Computed values

SrInClBr2 in P21/m, (010) surface, 14.1 Å film; HSE12+SOC; computed Eg: 4.28 eV
MgPdGa in Pnma; DFT-PBEsol; computed Eg: 0.00 eV
SrWO4 (strontium tungstate) in P2/c, #13, (010) slab, 17.3 Å film; DFT (LDA); computed Eg: 3.38 eV
CdZn2S2Te (11-20) in P3m1, #156, 10.2 Å film; hybrid DFT (HSE06); computed Eg: 2.21 eV
Cs2TlMnCl6 (110) in Fm-3m, #225, 11.2 Å film; DFT-PBEsol; computed Eg: 0.00 eV
orthorhombic SrSnO3 in Pnma; hybrid DFT (HSE06); computed Eg: 3.60 eV [experiment: optical gap = 4.06 eV (perovskite)]
Pt3Zn2, (0001)-oriented film, about 11 Å thick ({111} on the underlying cubic axes), with Ir for the outermost Pt; sX-LDA; computed Eg: 0.00 eV
La6Co2N (010) in C2/m, #12, 7.7 Å film; hybrid DFT (HSE06); computed Eg: 0.00 eV
MnAu3 in P63/mmc, #194; DFT-PBEsol (remark: not the ground state); computed Eg: 0.00 eV
Zr5NbC5 in C2/m, #12; HSE03; computed Eg: 0.00 eV
YNi2Al2 (100) in I4/mmm, #139, 5.9 Å film; DFT (r2SCAN); computed Eg: 0.00 eV
AgCu in P4/nmm, (100) surface, 8.5 Å film; DFT-PBEsol; computed Eg: 0.00 eV
MgHg2Zn2Se5 (100) in I-4m2, #119, 4.2 Å film; PBEsol+D3(BJ); computed Eg: 1.69 eV
V4AlC2P (11-20) in P-6m2, #187, 7.4 Å film; hybrid DFT (HSE06); computed Eg: 0.00 eV
Sr2TaN3 in C2/c, #15; r²SCAN-L; computed Eg: 2.68 eV
MgC2 (magnesium acetylide) in P42/mnm, #136; GW (G0W0 from r²SCAN); computed Eg: 4.47 eV
Mg3Zn2In, (110)-oriented film, about 9 Å thick (on the ordered crystal's own axes); hybrid DFT (HSE06); computed Eg: 0.00 eV
BaRh2F12 in P-1, #2, atomically thin sheet, 2 layers; DFT (LDA); computed Eg: 0.00 eV
BiInTe3 in P21/m, #11; DFT (r2SCAN); computed Eg: 0.55 eV
Ti3MoN2 in C2/m, (100) surface, 12.7 Å film; hybrid DFT (HSE06); computed Eg: 0.00 eV
Sc5Ru4In (110) in P4/mmm, #123, 9.1 Å film; hybrid DFT (HSE06); computed Eg: 0.00 eV
AuAsTe in C2/m, (100) surface, 11.9 Å film; DFT-PBEsol; computed Eg: 0.00 eV
In2AsPS4Se4 in C2; hybrid DFT (HSE06); computed Eg: 2.44 eV
Al2Cu, (010)-oriented film, about 8 Å thick ({110} on the underlying cubic axes), with Ru for the outermost Cu; hybrid DFT (HSE06); computed Eg: 0.00 eV
VW2GeSi5 (010) in Fmm2, #42, 6.8 Å film; PBEsol+DMFT; computed Eg: 0.00 eV
CsHg2TlSe4 in I222, #23; DFT-PBEsol; computed Eg: 1.20 eV
BaAgSb in I41md; GAM; computed Eg: 0.15 eV
NiAu5Cu6 in Cmmm, #65; HISS; computed Eg: 0.00 eV
Ni2PtF8 (001) in C2/m, #12, 8.3 Å film; DFT (r2SCAN) (remark: not the ground state); computed Eg: 1.83 eV
Mg2Sc2Ir4B in I4/mmm, #139; HSE12s; computed Eg: 0.00 eV
In2Al in Fddd; hybrid DFT (HSE06); computed Eg: 0.00 eV
BSe (boron monoselenide) in Fmm2, #42, atomically thin sheet, 3 layers; rVV10; computed Eg: 2.07 eV